{"compound": "tetragonal Au5Ag", "space_group": "No. 123", "method": "DFT (r2SCAN)", "cell volume per atom [Å^3/atom]": 17}
{"compound": "cubic InLa12Si6", "space_group": "No. 204", "method": "DFT (r2SCAN)", "cell volume per atom [Å^3/atom]": 31}
{"compound": "triclinic CuAg2LiCl6", "space_group": "No. 1", "method": "r²SCAN+U", "cell volume per atom [Å^3/atom]": 22}
{"compound": "Na3Tl3VI8", "space_group": "R-3m", "method": "r²SCAN+U+rVV10", "cell volume per atom [Å^3/atom]": 38}
{"compound": "orthorhombic GaZn2PtSr", "space_group": "No. 44", "method": "DFT (r2SCAN)", "cell volume per atom [Å^3/atom]": 20}
{"compound": "tetragonal IrRhBa2Si2", "space_group": "No. 115", "method": "r²SCAN+rVV10", "cell volume per atom [Å^3/atom]": 28}
{"compound": "triclinic WTiSr2O6", "space_group": "No. 2", "method": "r²SCAN+U", "cell volume per atom [Å^3/atom]": 12}
{"compound": "trigonal Os2HoK3O9", "space_group": "No. 164", "method": "DFT (r2SCAN)", "cell volume per atom [Å^3/atom]": 13}
{"compound": "tetragonal AlAgAu2", "space_group": "No. 139", "method": "DFT (r2SCAN)", "cell volume per atom [Å^3/atom]": 17}
{"compound": "tetragonal AlNi9Fe2", "space_group": "No. 123", "method": "DFT (r2SCAN)", "cell volume per atom [Å^3/atom]": 11}
{"compound": "monoclinic Pu2ThCeN4", "space_group": "No. 10", "method": "DFT (r2SCAN)", "cell volume per atom [Å^3/atom]": 16}
{"compound": "tetragonal Mg2Cs3Br5Cl2", "space_group": "No. 139", "method": "r²SCAN+rVV10", "cell volume per atom [Å^3/atom]": 33}
{"compound": "monoclinic AgK2SbBr6", "space_group": "No. 14", "method": "r²SCAN+rVV10", "cell volume per atom [Å^3/atom]": 31}
{"compound": "cubic Ca4P2Te", "space_group": "No. 227", "method": "r²SCAN+rVV10", "cell volume per atom [Å^3/atom]": 33}
{"compound": "monoclinic HfSc5", "space_group": "No. 12", "method": "DFT (r2SCAN)", "cell volume per atom [Å^3/atom]": 25}
{"compound": "orthorhombic Y4PSe3", "space_group": "No. 65", "method": "DFT (r2SCAN)", "cell volume per atom [Å^3/atom]": 24}